First-principles data

Crystal; Space group; Case; Functional; Remark; Work function [eV]
Pd₂AgSb; -; (110)-oriented film, about 9 Å thick (on the ordered crystal's own axes), with Li for the outermost Ag; HSE06; -; 4.2
tetragonal ScRhCuSi₂(100) slab; I4̄m2; 3.8 Å film; HISS; -; 4.4
orthorhombic ScHfGe₄(010) slab; Amm2; 3.8 Å film; r2SCAN; doubtful; 4.6
Ir₃Sn₄; -; (101̄1)-oriented film, about 7 Å thick; BEEF-vdW; -; 4.5
monoclinic Mo₄ReS₈Se₂; Cm; ultrathin sheet, 2 layers; HSE03; -; 4.1
SrIrCuZn; R3m; (11-20) surface, 6.4 Å film; mBEEF; -; 3.6
monoclinic TiNiSnS₃; P2₁/m; ultrathin sheet, 2 layers; rVV10; -; 4.1
In3Ga2Sn2; C2/m; (110) surface, 9.1 Å film; HSE06; doubtful; 3.9
trigonal NbCoTe₂; P3m1; ultrathin sheet, 2 layers; rVV10; doubtful; 4.9
Ta4Mo; I4/m; (100) surface, 14.6 Å film; r2SCAN+D3(BJ); -; 4.0
MnPdO₄; -; F incorporated on the O sublattice (FO) (next to 2 Mn and 1 Pd) in a sheet, 1 in 24; PBEsol; not the ground state; 6.5
monoclinic Ni₇In₃(100) slab; C2/m; 6.5 Å film; r2SCAN; -; 4.3
Ti₄AgZn; -; (110)-oriented film, about 8 Å thick, with Au for the outermost Ag; HSEsol; doubtful: the cells may be in different spin or electronic states, so their differences needn't come from the stated change; 3.9
NiAg2Cu4; I4mm; (100) surface, 5.5 Å film; HSE06; doubtful: the cells may differ in a second way, such as a distortion that only some of them made, so their differences needn't come from the stated change; 4.3
triclinic Ni₈SnAs₂(100) slab; P1̄; 8.2 Å film; LDA; -; 4.8
tetragonal Ta₄Rh₅In(101) slab; P4/mmm; 8.5 Å film; r2SCAN+SOC; -; 4.1